compound	method	remark	energy change of the surface reaction, each species adsorbed on its own [eV]
reaction HCl* + O* → OH* + Cl* on Mo/N-terminated β-Mo2N(001)	RPBE//rev-vdW-DF2	not checked against measurements	-1.57